{"compound": "Rb2SeBr4", "space_group": "I4/mmm", "method": "SG4", "hole eff. mass (directional harmonic avg.) [m_e]": 5.440, "Hill-averaged shear modulus GH [GPa]": 5.03, "isotropic Young's modulus in the Voigt–Reuss–Hill (VRH) scheme [GPa]": 12.51, "second-order elastic constant C11 [GPa]": 15.84, "second-order elastic constant C12 [GPa]": 3.97}
{"compound": "TiSiC2", "space_group": "R3m, #160", "method": "GLLB-SC", "remark": "doubtful", "hole eff. mass (directional harmonic avg.) [m_e]": 1.426}
{"compound": "Ca4N2HCl", "space_group": "R-3m", "method": "hybrid DFT (HSE06)", "remark": "doubtful", "hole eff. mass (directional harmonic avg.) [m_e]": 2.707}
{"compound": "CsAuCdTe2", "space_group": "Cmme, #67", "method": "optB88-vdW", "hole eff. mass (directional harmonic avg.) [m_e]": 0.549}
{"compound": "Cs2MgCdBr6", "space_group": "Fm-3m, #225", "method": "DFT-PBEsol", "remark": "doubtful", "hole eff. mass (directional harmonic avg.) [m_e]": 1.014}
{"compound": "KNa2BiBr6", "space_group": "R3, #146", "method": "HISS", "remark": "doubtful", "hole eff. mass (directional harmonic avg.) [m_e]": 4.449}
{"compound": "LiTiRhPb", "space_group": "F-43m, #216", "method": "mTASK", "hole eff. mass (directional harmonic avg.) [m_e]": 0.701}
{"compound": "MgBe2ZnS4", "space_group": "P-42m", "method": "r2SCAN+D3(BJ)-ATM", "hole eff. mass (directional harmonic avg.) [m_e]": 0.541, "highest Γ-point phonon frequency of the simulation cell [1/cm]": 563.8}
{"compound": "NbRhGe", "space_group": "F-43m", "method": "WC", "hole eff. mass (directional harmonic avg.) [m_e]": 0.408}
{"compound": "ordered In0.6Al0.4P", "space_group": "Imm2, #44", "method": "MVS", "hole eff. mass (directional harmonic avg.) [m_e]": 0.339}
{"compound": "Cs2Al2N2S", "space_group": "C2/m", "method": "DFT-PBEsol", "remark": "doubtful", "hole eff. mass (directional harmonic avg.) [m_e]": 0.932}
{"compound": "BeHgGe2P4", "space_group": "I-4, #82", "method": "DFT-PBEsol", "hole eff. mass (directional harmonic avg.) [m_e]": 0.191}
{"compound": "BaZn2P2", "space_group": "P-3m1, #164", "method": "rev-vdW-DF2", "hole eff. mass (directional harmonic avg.) [m_e]": 0.184}
{"compound": "pyrochlore Lu2Hf2O7", "space_group": "Fd-3m", "method": "DFT (r2SCAN)", "remark": "doubtful", "hole eff. mass (directional harmonic avg.) [m_e]": 0.783}
{"compound": "Lu2IClBr4", "space_group": "P1, #1", "method": "optB88-vdW", "remark": "doubtful", "hole eff. mass (directional harmonic avg.) [m_e]": 1.743}
{"compound": "Mg2SiGePSb3", "space_group": "P1, #1", "method": "optB86b-vdW", "hole eff. mass (directional harmonic avg.) [m_e]": 0.166, "ΔE_mix vs. C2 Mg2Si2PSb3 and C2 Mg2Ge2PSb3 [meV/atom]": -0.716}
{"compound": "CsNO2", "space_group": "C2, #5", "method": "DFT (LDA)", "hole eff. mass (directional harmonic avg.) [m_e]": 3.060}
{"compound": "Ag3NbS4", "space_group": "I-43m, #217", "method": "AM05", "hole eff. mass (directional harmonic avg.) [m_e]": 0.984}
{"compound": "AgGaP2Se5S", "space_group": "P1, #1", "method": "r2SCAN+D3(BJ)", "hole eff. mass (directional harmonic avg.) [m_e]": 0.706, "highest Γ-point phonon frequency of the simulation cell [1/cm]": 530.2, "ΔE_mix vs. C2 AgGaP2S6 and C2 AgGaP2Se6 [meV/atom]": 1.912}
{"compound": "BeZnSi2Sb4", "space_group": "I-4, #82", "method": "DFT (r2SCAN)", "hole eff. mass (directional harmonic avg.) [m_e]": 0.154}
{"compound": "GaScInN3", "space_group": "Imm2, #44", "method": "DFT (LDA)", "hole eff. mass (directional harmonic avg.) [m_e]": 0.466}
{"compound": "CaSrNF", "space_group": "R3m, #160", "method": "DFT (r2SCAN)", "remark": "doubtful", "hole eff. mass (directional harmonic avg.) [m_e]": 4.129}
{"compound": "CsKIn2O2", "space_group": "Cm", "method": "r2SCAN+D3(BJ)", "hole eff. mass (directional harmonic avg.) [m_e]": 1.155}
{"compound": "LiH4WNS4", "space_group": "I-4, #82", "method": "r2SCAN+D3(BJ)", "hole eff. mass (directional harmonic avg.) [m_e]": 1.510}
{"compound": "AlPGeS", "space_group": "P3m1, #156", "method": "r2SCAN+D3(BJ)", "hole eff. mass (directional harmonic avg.) [m_e]": 0.456}
{"compound": "MnScAlS2Se2", "space_group": "P1, #1", "method": "BEEF-vdW", "remark": "doubtful", "hole eff. mass (directional harmonic avg.) [m_e]": 1.968}
{"compound": "CsMgBeBr5", "space_group": "P1, #1", "method": "TASK", "remark": "doubtful", "hole eff. mass (directional harmonic avg.) [m_e]": 3.248}
{"compound": "ordered AlP0.8Sb0.2", "space_group": "Cm, #8", "method": "TASK", "hole eff. mass (directional harmonic avg.) [m_e]": 0.356}
{"compound": "Fr2Li3I2Br3", "space_group": "C2/m, #12", "method": "DFT (r2SCAN)", "hole eff. mass (directional harmonic avg.) [m_e]": 1.223, "highest Γ-point phonon frequency of the simulation cell [1/cm]": 336.7}
{"compound": "Sr2TlTaO6", "space_group": "Fm-3m, #225", "method": "hybrid DFT (HSE06)", "remark": "doubtful", "hole eff. mass (directional harmonic avg.) [m_e]": 0.567}
{"compound": "Mo3S5Te", "space_group": "Cm, #8", "method": "DFT (LDA)", "hole eff. mass (directional harmonic avg.) [m_e]": 0.883}
{"compound": "Ba2TeI2", "space_group": "R-3m, #166", "method": "rVV10", "hole eff. mass (directional harmonic avg.) [m_e]": 0.707, "Hill-averaged shear modulus GH [GPa]": 7.98, "isotropic Young's modulus in the Voigt–Reuss–Hill (VRH) scheme [GPa]": 20.80, "second-order elastic constant C11 [GPa]": 32.61, "second-order elastic constant C12 [GPa]": 11.07}